DFT results

compound  symmetry  system  method  remark  result
amorphous InGaZnO4 of low density (5.53 g/cm³)  -  O atom (bonded to 1 In and 2 Ga; 3.73 Å from the defect) at interstitial H (charge -1; as H on metal; nearest metals Zn at 1.6 Å, Zn at 1.7 Å, Zn at 2.9 Å, Zn at 3.1 Å and In at 3.3 Å)  LAK on r2SCAN geometries  such values missed their lab check; a learned potential made the glass; usually not the lowest form at this charge  oxygen-17 quadrupolar coupling C_Q 4.87 MHz
B₂H₆ adsorbed at the a-Si₃N₄ surface with 4.3 nm⁻² NH₂ and 4.3 nm⁻² NH  -  coverage 0.86 per nm², reacted: 1 of its B on 1 N, rearranged, and in the adsorbate 1 B-H bond opened  HSE06-D3//r2SCAN+rVV10  not checked against measurements; one small patch, and a learned potential made the glass; the surface is metastable, as it has a lower form; other products may be lower  reactive adsorption energy E_ads vs. gas-phase adsorbate (more negative = stronger binding) -1.09 eV
amorphous TaN with one added Na atom  -  initial guess: largest voids, structure relaxed, mean across sites  r2SCAN  this method missed its lab check; a learned potential made the glass; single hops understate the barrier to diffusion  single-hop diffusion barrier, easiest hop 2.07 eV; dissolution energy at the saddle point of the lowest-barrier hop, relative to bulk Na 2.69 eV
interfacial O in the Ru(0001)/Ti-TiN(111) coincidence interface (Ti-terminated TiN)  -  1.01 nm² of interface per solute atom, surface cell ratio 16:13, relative rotation 13.9°, residual TiN strain 0.3% / 0.3%  RPBE  not checked against measurements; an idealized interface, with no sites tried inside the TiN  lowest segregation energy, referenced to an interstitial site in bulk Ru (negative values favour segregation) -3.43 eV
the gas-phase dissociative ionization e⁻ + NbEtF4 → NbF4⁺ + C2H5 + 2 e⁻  -  -  r2SCAN-D4//ωB97X-D3(BJ)  not checked against measurements  minimum energy thermochemically required for the reaction at 0 K 10.19 eV
aqueous ligand substitution [YF₃(H₂O)₄] + F⁻ → [YF₄(H₂O)₃]⁻ + H₂O  -  -  ωB97M-V/SMD//B3LYP-D4 with no outer waters  this method missed its lab check; the method's mean absolute error on like measurements is 8.1 log units  base-10 logarithm of the binding constant K at 25 °C 11.1; ΔrG° at 25 °C -63.1 kJ mol⁻¹
tantalum (Ta)  Im3̄m, cubic  (100) biaxial tension, equal in-plane strains, zero out-of-plane normal stress  r2SCAN  -  average in-plane true stress at 0.8% biaxial strain 1.80 GPa; average in-plane true stress at 2% biaxial strain 4.35 GPa; average in-plane true stress at 3% biaxial strain 5.97 GPa; average in-plane true stress at 3.5% biaxial strain 6.43 GPa; average in-plane true stress at 3.8% biaxial strain 6.39 GPa; average in-plane true stress at 4% biaxial strain 6.11 GPa
isolated neutral C–Sn atom pair  -  lowest-lying state found, measured from the free-atom dissociation limit  scalar-relativistic LDA  not checked against measurements  potential energy of interaction with the atoms 0.15 Å apart 9851.7 eV; potential energy of interaction with the atoms 0.2 Å apart 5766.5 eV; potential energy of interaction with the atoms 0.25 Å apart 3599.5 eV; potential energy of interaction with the atoms 0.3 Å apart 2357.9 eV; potential energy of interaction with the atoms 0.35 Å apart 1620.8 eV; potential energy of interaction with the atoms 0.4 Å apart 1162.3 eV
β-Ga₂O₃:Ge (C2/m) with [Ge] = 3.2×10²¹ cm⁻³ (8.33% of the Ga sites)  -  periodic neutral impurity centers of C1h symmetry, 4 O in the first coordination shell, pristine r2SCAN lattice vectors, non-SOC calculation  LAK on r2SCAN geometries  not checked against measurements; another form is close in energy, and other methods may prefer it  band velocity at the Fermi surface normalized to the undoped band's (corrected for the dopant array's band folding) 1.04; Fermi-surface spectral weight of the unfolded band 82 %; fraction of the band's weight on germanium at the Fermi surface 15 %; contribution of the replaced host atom to the band at the Fermi surface before doping 3.8 %
clean Mo(110) surface  -  N atom (bonded to 3 C, and to Mo of the surface; one of 2 alike) of intact adsorbed 1,3-dimethylimidazol-2-ylidene, coverage 0.89 × 10¹⁴ cm⁻²  r2SCAN on r2SCAN+rVV10 geometries  -  ground-state partial charge on N from Bader analysis -1.24 e; final-state Bader charge of N, including the core-hole charge -1.21 e; adsorbate's uptake of Bader electrons in response to core ionisation (overstates the charge transfer) 0.77
polar Ab Bc configuration of parallel bilayer BN  -  +1% in-plane biaxial strain, sites labeled bottom to top, uppercase for anions and lowercase for cations  r2SCAN+rVV10  not checked against measurements  vacuum-aligned VBM at K (upper-side vacuum) -6.008 eV; layer-resolved VBM weight (layer 1, numbered bottom to top) 100 %; layer-resolved VBM weight (layer 2, numbered bottom to top) 0.00 %; conduction band edge at M with respect to the vacuum level above the slab -0.965 eV; layer-projected weight of the conduction band minimum (CBM) on layer 1 from the bottom 38 %; layer-projected weight of the conduction band minimum (CBM) on layer 2 from the bottom 62 %
the gas-phase dissociation SnCl2Br⁻ → SnClBr + Cl⁻  -  -  ωB97M-V//ωB97X-D3(BJ)  not checked against measurements  E_diss at 0 K 2.38 eV
BuSH adsorbed on amorphous SiO2 with 4.1 Si-CH3 per nm²  -  adsorbed without dissociation, 0.69/nm²  HSE06-D3//r2SCAN+rVV10  not checked against measurements; one small patch, and a learned potential made the glass  binding energy to the surface (negative if bound) -0.72 eV
non-crystalline In–Ga–Zn oxide with [In]:[Ga]:[Zn] = 1:1:4  -  O atom (bonded to 2 In and 1 Ga at 1.82 to 2.19 Å), defect-free, melt-quenched sample 1  r2SCAN  such values missed their lab check; a learned potential made the glass  oxygen-17 quadrupolar coupling C_Q 4.22 MHz; EFG tensor asymmetry 0.44
TiBr4 adsorbed on Si0.5Ge0.5(100)-(2×1), with one H on each dimer atom  -  coverage 0.82 per nm², intact  rev-vdW-DF2//r2SCAN+rVV10  not checked against measurements; one random arrangement of the alloy  binding energy to the surface (negative if bound) -0.38 eV
Ga-doped W(110) (one substitutional dopant, site 4.4 Å below the surface)  -  -  rev-vdW-DF2  this method missed its lab check on pure metals  Ga-on-W defect formation energy E_f (chemical potentials: gas-phase GaH₃ − 3/2 H₂ for Ga, elemental solid for W) -0.74 eV